Within PET-OMAD-S (machine-learned potential), In2 N7 Sc5 (Immm, orthorhombic) is found to have a G$_{VRH}$ of 124.3 GPa, a VRH Young's modulus of 306.9 GPa, a Poisson's ratio (Voigt–Reuss–Hill average) of 0.235, an isotropic aggregate V$_{P}$ of 7.949 km s⁻¹, a speed of sound (shear waves, polycrystal) of 4.680 km s⁻¹ and an elastic-constant Debye temperature T$_{D}$ of 683.1 K.

Within DFT (PBEsol), ordered Sn$_{0.25}$Ge$_{0.75}$ (P-4m2, tetragonal) (biaxially strained by +2% in the (110) plane) is found to have a strain perpendicular to the (110) plane of -1.741 %.

N4 Pb1 Si2 (Cc, monoclinic) was studied in HSE06 hybrid DFT, where its theoretical energy gap equals 2.20 eV.

Cl1 P1 W1 (P-6m2, hexagonal) (using the WPBr cell parameters) was studied in PBE+D3(BJ), where its mean nearest-neighbour (NN) spacing equals 2.497 angstrom and its mean bond length between the Cl site and its 3 nearest neighbours equals 2.533 angstrom.

Al5 As4 Ga1 Sb2 (P1, triclinic) (biaxially strained by +2% in the (100) plane) was studied in CHGNet 0.3.0 (machine-learned potential), where its E$_{strained}$ − E$_{unstrained}$ equals 3.026 meV atom⁻¹ and its mean in-plane normal stress in the tension-positive convention equals 0.987 GPa.

Mo2S3Te (P3m1) (+0.5% uniaxial strain along [11-20]) was studied in HSE06 hybrid DFT, where its theoretical energy gap equals 0.52 eV.

hafnium tetrachloride (P2/c, monoclinic) ([001] axis strained uniaxially by -0.5%) was studied in GLLB-SC, where its average electron effective mass equals 2.46 m_e.

Within vdW-DF-cx, In5GaP6 (P-4m2) is found to have a mean atomic volume of 25.3 Å^3/atom.